compound  system  functional  remark  harmonic free energy of adsorption at 10 Pa (200 °C) [eV]  harmonic free energy of adsorption at 10 Pa (300 °C) [eV]  harmonic free energy of adsorption at 10 Pa (400 °C) [eV]
CH3CH(CH3)CH3* on Al-terminated θ-CuAl2(001)  -  rev-vdW-DF2  this method missed its lab check on binding energies  0.73  0.94  1.15
HN(CH3)2(ads) on Ru(0001)  -  rev-vdW-DF2  this method missed its lab check on binding energies  -0.12  0.13  0.38
Al/Rh-terminated RhAl(110) with adsorbed HF  -  r²SCAN+rVV10//rev-vdW-DF2  the same calculation in rev-vdW-DF2 missed its lab check on binding energies  0.64  0.82  1.00
RuO4 adsorbed on the Al-terminated RuAl(100) surface  -  r²SCAN+rVV10//rev-vdW-DF2  the same calculation in rev-vdW-DF2 missed its lab check on binding energies; the surface itself rearranges  -6.88  -6.59  -6.31
CH3Cl(ads) on Co(0001)  -  rev-vdW-DF2  this method missed its lab check on binding energies  0.61  0.82  1.02
HBr adsorbed on Si-terminated C49-TiSi2(021) (axes a < c < b)  -  optB88-vdW//rev-vdW-DF2  the same calculation in rev-vdW-DF2 missed its lab check on binding energies; some starts fell apart, so it may be short-lived  0.72  0.92  1.13
Al/Ni-terminated NiAl(110) with adsorbed HF  -  r²SCAN+rVV10//rev-vdW-DF2  the same calculation in rev-vdW-DF2 missed its lab check on binding energies  0.66  0.85  1.03
CH3CH2CH2CH3 on Si-terminated h-MoSi2(10-11)  -  rev-vdW-DF2  this method missed its lab check on binding energies  0.69  0.91  1.12
CH3CH2CH3 adsorbed on the Al-terminated Al3Ta(110) surface  -  r²SCAN+rVV10//rev-vdW-DF2  the same calculation in rev-vdW-DF2 missed its lab check on binding energies  0.77  0.98  1.18
Al(N(CH3)2)F2 on the Al-terminated γ-TiAl(110) surface  -  r²SCAN+rVV10//rev-vdW-DF2  the same calculation in rev-vdW-DF2 missed its lab check on binding energies; the slab's lower magnetic state isn't used  -1.39  -1.10  -0.82
N/Ti-terminated TiN(100) with adsorbed CH3I  -  r²SCAN+rVV10//rev-vdW-DF2  the same calculation in rev-vdW-DF2 missed its lab check on binding energies  0.49  0.70  0.92
Si(CH3)3(OH)(ads) on Mo(110)  -  optB88-vdW//rev-vdW-DF2  the same calculation in rev-vdW-DF2 missed its lab check on binding energies  0.16  0.41  0.66
Si-terminated IrSi(011) with adsorbed cyclo[C(CHCH3)CHCHCHCH] (axes b < a < c)  -  rev-vdW-DF2  this method missed its lab check on binding energies  -0.75  -0.45  -0.14
Hacac adsorbed on Si-terminated MnP-type RhSi(011) (axes b < a < c)  Hacac: acetylacetone (enol)  r²SCAN+rVV10//rev-vdW-DF2  the same calculation in rev-vdW-DF2 missed its lab check on binding energies  -0.24  0.05  0.33
HN(CH3)2 adsorbed on Al-terminated Al3Ti(110)  -  rev-vdW-DF2  this method missed its lab check on binding energies  0.15  0.40  0.64
Al/Co-terminated CoAl(110) with adsorbed Al(CH2CHCH2)Cl2  -  RPBE//rev-vdW-DF2  the same calculation in rev-vdW-DF2 missed its lab check on binding energies; some starts fell apart, so it may be short-lived  -0.02  0.28  0.58
Si/Ti-terminated Ti5Si3(0001) with adsorbed SiCl4  -  r²SCAN+rVV10//rev-vdW-DF2  the same calculation in rev-vdW-DF2 missed its lab check on binding energies; run without spin, with rev-vdW-DF2's change with spin added; the program warned about an electronic state; some starts fell apart, so it may be short-lived  -1.10  -0.86  -0.62
adsorbed cyclo[CH2CH2CH2CHCH] on the Ru/Si-terminated CsCl-type RuSi(110) surface  -  r²SCAN+rVV10//rev-vdW-DF2  the same calculation in rev-vdW-DF2 missed its lab check on binding energies  0.17  0.44  0.71
PH3 adsorbed on the Si-terminated NiSi2(111) surface  -  optB88-vdW//rev-vdW-DF2  the same calculation in rev-vdW-DF2 missed its lab check on binding energies  0.75  0.96  1.18
BH2OC(CH3)(CHC(CH3)(O))/Rh(211)  -  rev-vdW-DF2  this method missed its lab check on binding energies; some starts fell apart, so it may be short-lived  -1.29  -0.99  -0.69
SiFI3 adsorbed on the Si-terminated Mo3Si(110) surface  -  r²SCAN+rVV10//rev-vdW-DF2  the same calculation in rev-vdW-DF2 missed its lab check on binding energies; some starts fell apart, so it may be short-lived  -0.92  -0.65  -0.38
CH3NCH2 on Ni-terminated δ-Ni2Si(100), axes b < a < c  -  rev-vdW-DF2  this method missed its lab check on binding energies  -0.24  0.00  0.25
Al/Ir-terminated IrAl(110) with adsorbed IrF5  -  r²SCAN+rVV10//rev-vdW-DF2  the same calculation in rev-vdW-DF2 missed its lab check on binding energies; some starts fell apart, so it may be short-lived  -4.71  -4.40  -4.09
cyclo[C(CH2)CHCHCHCH] adsorbed on Ir(111)  -  r²SCAN+rVV10//rev-vdW-DF2  the same calculation in rev-vdW-DF2 missed its lab check on binding energies  -2.82  -2.52  -2.22
PtF3 adsorbed at the (011) face of PtSi with Si termination (axis convention b < a < c)  -  r²SCAN+rVV10//rev-vdW-DF2  the same calculation in rev-vdW-DF2 missed its lab check on binding energies; some starts fell apart, so it may be short-lived  -4.35  -4.08  -3.80
AlCl(ads) on Cu(111)  -  optB88-vdW//rev-vdW-DF2  the same calculation in rev-vdW-DF2 missed its lab check on binding energies  -0.94  -0.71  -0.49
SiBr2I2/HfSi(210) adsorption system (Si-terminated surface, crystal axes chosen so that b < c < a)  -  optB88-vdW//rev-vdW-DF2  the same calculation in rev-vdW-DF2 missed its lab check on binding energies; an adsorbate has partly split; some starts fell apart, so it may be short-lived  -2.02  -1.77  -1.51
NiCp(NO) adsorbed on Ni/Si-terminated NiSi(010) (axes b < a < c)  -  rev-vdW-DF2  this method missed its lab check on binding energies  -1.51  -1.24  -0.97
cyclo[CH(CH2CH3)CH2CH2CH2CH2]/CoSi2(111) adsorption system (Si-terminated surface)  -  rev-vdW-DF2  this method missed its lab check on binding energies  0.72  0.97  1.22
CpH adsorbed on Si-terminated TaSi2(10-12)  -  r²SCAN+rVV10//rev-vdW-DF2  the same calculation in rev-vdW-DF2 missed its lab check on binding energies  -0.10  0.19  0.47
CH2NH adsorbed on Si-terminated ZrSi2(021) (axes c < a < b)  -  r²SCAN+rVV10//rev-vdW-DF2  the same calculation in rev-vdW-DF2 missed its lab check on binding energies  -0.78  -0.50  -0.23